DFT results

r²SCAN shifted to the HSE06 gap gives Rb₃Al₂P₃O₁₂ (No. 36) a refractive index at 589 nm (along a) of 1.52, a refractive index at 589 nm (along b) of 1.52 and a refractive index at 589 nm (along c) of 1.51.

r²SCAN shifted to the HSE06 gap + spin-orbit coupling gives Bi₃O₄F (No. 15) a refractive index at 589 nm (along b) of 2.29, a refractive index at 589 nm (at 4° from a) of 2.32 and a refractive index at 589 nm (nearly perpendicular to the ab plane) of 2.39.

r²SCAN shifted to the HSE06 gap predicts that Rb2Pb2TeO6 (C2/m) has a refractive index at 589 nm (perpendicular to the ab plane) of 1.94, a refractive index at 589 nm (along a) of 2.12 and a refractive index at 589 nm (along b) of 2.15.

r²SCAN+U shifted to the HSE06 gap predicts that V₅Ca₃O₁₂ (No. 15) has a refractive index at 589 nm (at 22° from c) of 2.54, a refractive index at 589 nm (along b) of 2.64 and a refractive index at 589 nm (at 57° from a) of 2.80.

r²SCAN shifted to the HSE06 gap gives V₂CuO₆ (No. 15) a refractive index at 589 nm (nearly perpendicular to the ab plane) of 2.04, a refractive index at 589 nm (along b) of 2.22 and a refractive index at 589 nm (at 5° from a) of 2.24.

r²SCAN shifted to the HSE06 gap predicts that Mg2H3F (Cmcm) has a refractive index at 589 nm (along a) of 1.73, a refractive index at 589 nm (along b) of 1.66 and a refractive index at 589 nm (along c) of 1.72.

r²SCAN+rVV10 shifted to the HSE06 gap gives C₁₄H₁₄AgClN₄O₆ (No. 15) a refractive index at 589 nm (at 25° from a) of 1.65, a refractive index at 589 nm (along b) of 1.86 and a refractive index at 589 nm (at 43° from c) of 1.93.

r²SCAN+U shifted to the HSE06 gap predicts that orthorhombic ilvaite (CaFe₃Si₂O₉H) has a refractive index at 589 nm (along a) of 1.88, a refractive index at 589 nm (along b) of 0.38 and a refractive index at 589 nm (along c) of 1.88. In the lab, it shows a refractive index of 1.883 (ilvaite, at 589 nm, greatest principal value).

r²SCAN+rVV10 shifted to the HSE06 gap gives C₉H₂₁ClF₃N₃Si (No. 161) a refractive index at 589 nm (across c) of 1.60 and a refractive index at 589 nm (along c) of 1.59.

r²SCAN+rVV10 shifted to the HSE06 gap gives C6H10O3 (P-1) a refractive index at 589 nm (at 5° from a) of 1.55, a refractive index at 589 nm (at 32° from b) of 1.66 and a refractive index at 589 nm (at 48° from c) of 1.98.

r²SCAN+rVV10 shifted to the HSE06 gap predicts that C₁₂H₁₆NiO₂S₈ (No. 2) has a refractive index at 589 nm (at 46° from a) of 1.86, a refractive index at 589 nm (at 23° from b) of 1.87 and a refractive index at 589 nm (at 22° from c) of 2.31.

r²SCAN+rVV10 shifted to the HSE06 gap gives ReNClF₅ (No. 11) a refractive index at 589 nm (along b) of 1.68, a refractive index at 589 nm (at 32° from a) of 1.70 and a refractive index at 589 nm (at 34° from c) of 2.57.

r²SCAN+rVV10 shifted to the HSE06 gap gives C₁₄H₇ClN₄O₅ (No. 2) a refractive index at 589 nm (at 21° from a) of 1.59, a refractive index at 589 nm (at 18° from b) of 2.06 and a refractive index at 589 nm (at 21° from c) of 2.33.

r²SCAN shifted to the HSE06 gap predicts that CsLi3Cl4 (Cmcm) has a refractive index at 589 nm (along a) of 1.67, a refractive index at 589 nm (along b) of 1.66 and a refractive index at 589 nm (along c) of 1.67.

r²SCAN shifted to the HSE06 gap predicts that TaSrO₂N (No. 7) has a refractive index at 589 nm (at 22° from a) of 2.44, a refractive index at 589 nm (along b) of 2.47 and a refractive index at 589 nm (at 57° from c) of 2.66.

r²SCAN+rVV10 shifted to the HSE06 gap gives CsGeBrF₂ (No. 11) a refractive index at 589 nm (nearly perpendicular to the ab plane) of 1.65, a refractive index at 589 nm (along b) of 1.69 and a refractive index at 589 nm (at 3° from a) of 2.01.

r²SCAN+U shifted to the HSE06 gap gives VK₂F₆ (No. 12) a refractive index at 589 nm (at 27° from c) of 1.53, a refractive index at 589 nm (at 27° from a) of 1.56 and a refractive index at 589 nm (along b) of 1.56.

r²SCAN shifted to the HSE06 gap predicts that Sn₂Na₃ClF₆ (No. 167) has a refractive index at 589 nm (across c) of 1.83 and a refractive index at 589 nm (along c) of 1.64.

r²SCAN shifted to the HSE06 gap gives Au₄Cs₅Br (No. 71) a refractive index at 589 nm (along a) of 2.15, a refractive index at 589 nm (along b) of 2.15 and a refractive index at 589 nm (along c) of 2.14.

r²SCAN+U shifted to the HSE06 gap gives V₂Mn₂BaO₈ (No. 142) a refractive index at 589 nm (across c) of 2.23 and a refractive index at 589 nm (along c) of 2.20.

r²SCAN+U shifted to the HSE06 gap predicts that NiCs₂SF₆ (No. 139) has a refractive index at 589 nm (across c) of 1.74 and a refractive index at 589 nm (along c) of 1.55.

r²SCAN shifted to the HSE06 gap predicts that TaAgF₆ (No. 132) has a refractive index at 589 nm (across c) of 1.59 and a refractive index at 589 nm (along c) of 1.58.

r²SCAN shifted to the HSE06 gap predicts that SrYGa3O7 (Cmm2) has a refractive index at 589 nm (along a) of 1.81, a refractive index at 589 nm (along b) of 1.79 and a refractive index at 589 nm (along c) of 1.84.

r²SCAN shifted to the HSE06 gap gives scheelite-type NdAsO₄ a refractive index at 589 nm (across c) of 1.90 and a refractive index at 589 nm (along c) of 1.88.

r²SCAN+rVV10 shifted to the HSE06 gap predicts that TiBiO₃Cl (No. 12) has a refractive index at 589 nm (at 35° from c) of 2.27, a refractive index at 589 nm (along b) of 2.37 and a refractive index at 589 nm (at 17° from a) of 2.42.

r²SCAN+rVV10 shifted to the HSE06 gap gives Cd(C₂H₆OS)₂(SCN)₂ (No. 2) a refractive index at 589 nm (at 40° from c) of 1.67, a refractive index at 589 nm (at 7° from b) of 1.69 and a refractive index at 589 nm (at 20° from a) of 2.00.

r²SCAN shifted to the HSE06 gap predicts that LaLuS3 (Cmcm) has a refractive index at 589 nm (along a) of 2.76, a refractive index at 589 nm (along b) of 2.69 and a refractive index at 589 nm (along c) of 2.68.

r²SCAN+U shifted to the HSE06 gap predicts that K3AgCo2F9 (C2/m) has a refractive index at 589 nm (at 32° from a) of 1.40, a refractive index at 589 nm (at 34° from c) of 1.79 and a refractive index at 589 nm (along b) of 2.15.

r²SCAN shifted to the HSE06 gap predicts that BiBaO₂I (No. 63) has a refractive index at 589 nm (along a) of 2.17, a refractive index at 589 nm (along b) of 2.10 and a refractive index at 589 nm (along c) of 2.21.

r²SCAN+U shifted to the HSE06 gap gives CaMn₃O₁₃P₃ (No. 11) a refractive index at 589 nm (at 21° from a) of 1.81, a refractive index at 589 nm (along b) of 2.04 and a refractive index at 589 nm (at 29° from c) of 2.06.

r²SCAN shifted to the HSE06 gap gives AgAcOS (No. 129) a refractive index at 589 nm (across c) of 2.60 and a refractive index at 589 nm (along c) of 2.53.

r²SCAN+U shifted to the HSE06 gap predicts that CaFeVP₄O₁₄ (No. 1) has a refractive index at 589 nm (at 47° from b) of 1.71, a refractive index at 589 nm (at 32° from c) of 1.77 and a refractive index at 589 nm (at 40° from a) of 1.79.